Calculated properties

r2SCAN+rVV10 predicts that Ca2Mg2P3 in C2/m, no. 12 has a calculated band gap E_g of 0.8 eV.
r2SCAN+U predicts that CsCr3O8 in Pnma, no. 62 has a calculated band gap E_g of 1.9 eV.